{"compound": "amorphous InGaZnO4 (cooled at 3 K/ps)", "system": "O atom (bonded to 1 In, 1 Ga and 1 Zn; 3.30 Å from the defect) at an O vacancy holding one H (charge -1; as H on metal; the missing O was bonded to 2 In, 1 Ga and 1 Zn; nearest metals In at 1.3 Å, In at 2.1 Å, Ga at 2.3 Å, Zn at 2.7 Å and Ga at 3.4 Å)", "method": "HSE06 on r2SCAN geometries", "remark": "such values missed their lab check; a learned potential made the glass; metals trap two of the electrons, and in HSE06 such forms are almost never as stable as charge +1", "¹⁷O quadrupolar coupling constant C_Q [MHz]": 4.56}
{"compound": "amorphous InGaZnO₄ with an amorphous SiO₂ overlayer", "system": "Si atom (bonded to 1 F at 1.58 Å and 3 O at 1.58 to 1.66 Å; bonded to the added F; 1.5 Å into the amorphous SiO2 from the interface) at an O vacancy with added F (charge +1; 2.1 Å into the amorphous SiO2 from the interface) in a stack", "method": "r2SCAN ΔSCF on HSE06 geometries", "remark": "atoms' shifts narrowly missed their lab check; one small model of the interface; includes a wider rearrangement of the stack; atoms move off their sites; the frozen core made Si's shifts 12% too large in test molecules", "ΔBE(Si 2p) vs. the interior mean of defect-free amorphous SiO₂ [eV]": 0.35}
{"compound": "diamond cubic Si", "space_group": "Fd3̄m", "system": "complex of substitutional aluminum and substitutional boron, charge -1, spin 1/2, about C3v symmetry, nucleus: Si with 4 Si at 2.36 to 2.40 Å, 3.61 Å from the atom with the most spin, mean of 3 alike", "method": "PBEsol on HSE06 geometries", "remark": "probably depends on the cell's size; the isotropic part lacks core polarization", "A_iso(²⁹Si) [MHz]": -15.1, "anisotropic ²⁹Si hyperfine constant b (A∥ = a + 2b) [MHz]": -4.61}
{"compound": "heavily thallium-doped silicon (Fd-3m, 3.12% of sites substituted, 1.5×10²¹ cm⁻³)", "system": "periodic array of neutral dopants, at the undoped r2SCAN lattice, no spin-orbit coupling", "method": "TASK on r2SCAN geometries", "remark": "not checked against measurements", "no. of itinerant holes per dopant atom": 1}